First-principles data

When the (100) face of C2ScTa (space group I4_1/amd) (slab: large) is calculated with DFT-r2SCAN, the r2SCAN-calculated hydrogen adsorption energy ΔE_H is -0.53 eV, the r2SCAN-calculated chlorine adsorption energy ΔE_Cl is -1.13 eV and the E_ads(H) − E_ads(Cl) (r2SCAN) is 0.60 eV.
When CuAg3Au2 (space group C2/m) (slab: large) is calculated with DFT-r2SCAN, the r2SCAN-calculated hydrogen adsorption energy ΔE_H is -0.05 eV, the r2SCAN-calculated adsorption energy E_ads for CO is -0.85 eV and the r²SCAN adsorption energy difference ΔE_H − ΔE_CO is 0.81 eV.
We ran DFT-r2SCAN on the (001) face of Ir5NbTaZn2 (space group C2/m) (slab: large) and found that its r2SCAN-calculated hydrogen adsorption energy ΔE_H is 0.02 eV.
When the (0001) face of Al10BZn6 (space group P-3m1) is calculated with DFT-r2SCAN, the r2SCAN-calculated hydrogen adsorption energy ΔE_H is 0.23 eV, the r2SCAN-calculated nitrogen adsorption energy ΔE_N is -1.42 eV and the E_ads(H) − E_ads(N) (r2SCAN) is 1.65 eV.
We ran DFT-r2SCAN on Be5Cu3PdRh (space group R3m) and found that its r2SCAN-calculated hydrogen adsorption energy ΔE_H is -0.64 eV.
When the (101) face of GePt3 (space group I4/mcm) is calculated with DFT-r2SCAN, the r2SCAN-calculated hydrogen adsorption energy ΔE_H is -0.61 eV, the r2SCAN-calculated adsorption energy E_ads for CH3 is 0.33 eV and the r²SCAN adsorption energy difference ΔE_H − ΔE_CH3 is -0.94 eV.
When the (001) face of Ge3PSi4Zr4 (space group Amm2) (slab: large) is calculated with DFT-r2SCAN, the r2SCAN-calculated hydrogen adsorption energy ΔE_H is -0.63 eV, the r2SCAN-calculated sulfur adsorption energy ΔE_S is -1.35 eV and the E_ads(H) − E_ads(S) (r2SCAN) is 0.72 eV.
When the (001) face of SbTiZn (space group P4/nmm) (slab: large) is calculated with DFT-r2SCAN, the r2SCAN-calculated hydrogen adsorption energy ΔE_H is 0.41 eV, the r2SCAN-calculated adsorption energy E_ads for CH3 is 0.97 eV and the r²SCAN adsorption energy difference ΔE_H − ΔE_CH3 is -0.57 eV.
When the (10-10) face of InPt (space group P6_3/mmc) (slab: large) is calculated with DFT-r2SCAN, the r2SCAN-calculated hydrogen adsorption energy ΔE_H is -0.40 eV, the r2SCAN-calculated sulfur adsorption energy ΔE_S is -0.11 eV and the E_ads(H) − E_ads(S) (r2SCAN) is -0.29 eV.
When the (010) face of C3TaTi5 (space group C2/m) is calculated with DFT-r2SCAN, the r2SCAN-calculated hydrogen adsorption energy ΔE_H is -1.22 eV.
We ran DFT-r2SCAN on the (0001) face of HfPd2Pt6 (space group P6_3/mcm) (slab: large) and found that its r2SCAN-calculated hydrogen adsorption energy ΔE_H is -0.41 eV, its r2SCAN-calculated adsorption energy E_ads for OH is 1.07 eV and its r²SCAN adsorption energy difference ΔE_H − ΔE_OH is -1.48 eV.
When the (001) face of O3Zr2 (space group P-4m2) (slab: large) is calculated with DFT-r2SCAN, the r2SCAN-calculated hydrogen adsorption energy ΔE_H is 0.51 eV.
When the (0001) face of GeLi3 (space group R-3m) (slab: large) is calculated with DFT-r2SCAN, the r2SCAN-calculated hydrogen adsorption energy ΔE_H is -0.10 eV, the r2SCAN-calculated adsorption energy E_ads for CH3 is 0.60 eV and the r²SCAN adsorption energy difference ΔE_H − ΔE_CH3 is -0.70 eV.
We ran DFT-r2SCAN on the (100) face of Cr3HfIn2Se16Ti2Tl4 (space group C2) and found that its r2SCAN-calculated hydrogen adsorption energy ΔE_H is -0.06 eV, its r2SCAN-calculated adsorption energy E_ads for OH is 0.78 eV and its r²SCAN adsorption energy difference ΔE_H − ΔE_OH is -0.84 eV.
We ran DFT-r2SCAN on the (010) face of CoNi4Sb4Te (space group Cmcm) and found that its r2SCAN-calculated hydrogen adsorption energy ΔE_H is -0.29 eV, its r2SCAN-calculated sulfur adsorption energy ΔE_S is -0.49 eV and its E_ads(H) − E_ads(S) (r2SCAN) is 0.20 eV.
We ran DFT-r2SCAN on the (001) face of HfSnY (space group P4/nmm) and found that its r2SCAN-calculated hydrogen adsorption energy ΔE_H is -0.05 eV.
We ran DFT-r2SCAN on the (0001) surface of Ni2Pt7 (space group P-31m) (slab: large) and found that its r2SCAN-calculated hydrogen adsorption energy ΔE_H is -0.23 eV, its r2SCAN-calculated sulfur adsorption energy ΔE_S is -0.98 eV and its E_ads(H) − E_ads(S) (r2SCAN) is 0.75 eV.
When the (010) face of AsSi3Ta2 (space group Cmcm) is calculated with DFT-r2SCAN, the r2SCAN-calculated hydrogen adsorption energy ΔE_H is -0.04 eV, the r2SCAN-calculated sulfur adsorption energy ΔE_S is 0.21 eV and the E_ads(H) − E_ads(S) (r2SCAN) is -0.25 eV.
When the (211) face of B2CoMo2 (space group Immm) is calculated with DFT-r2SCAN, the r2SCAN-calculated hydrogen adsorption energy ΔE_H is -0.84 eV, the r2SCAN-calculated nitrogen adsorption energy ΔE_N is -1.26 eV and the E_ads(H) − E_ads(N) (r2SCAN) is 0.42 eV.
We ran DFT-r2SCAN on the (011) face of Cu5Sn4 (space group Imm2) (slab: large) and found that its r2SCAN-calculated hydrogen adsorption energy ΔE_H is -0.15 eV, its r2SCAN-calculated adsorption energy E_ads for CO is -1.26 eV and its r²SCAN adsorption energy difference ΔE_H − ΔE_CO is 1.11 eV.
We ran DFT-r2SCAN on the (111) face of L12 GeNi3 (space group Pm-3m) (slab: large) and found that its r2SCAN-calculated hydrogen adsorption energy ΔE_H is -0.97 eV, its r2SCAN-calculated adsorption energy E_ads for CH3 is 0.07 eV and its r²SCAN adsorption energy difference ΔE_H − ΔE_CH3 is -1.04 eV.
When the (011) surface of VNi14Si (space group Pmmm) is calculated with DFT-r2SCAN, the r2SCAN-calculated hydrogen adsorption energy ΔE_H is -0.69 eV, the r2SCAN-calculated adsorption energy E_ads for NH2 is -0.98 eV and the r²SCAN adsorption energy difference ΔE_H − ΔE_NH2 is 0.29 eV.
When Co2Ge6Ni (space group Immm) (slab: large) is calculated with DFT-r2SCAN, the r2SCAN-calculated hydrogen adsorption energy ΔE_H is -0.18 eV, the r2SCAN-calculated oxygen adsorption energy ΔE_O is 0.86 eV and the E_ads(H) − E_ads(O) (r2SCAN) is -1.05 eV.
We ran DFT-r2SCAN on the (001) surface of HfTiCN (space group P4/nmm) (slab: large) and found that its r2SCAN-calculated hydrogen adsorption energy ΔE_H is 0.29 eV.